## Lu5YN6 in No. 12
DFT (r2SCAN) results
atomic volume: 13.5 Å3/atom

## LiSi2BP4 in I-4
hybrid DFT (HSE06) results
enthalpy of formation: -0.26 eV/atom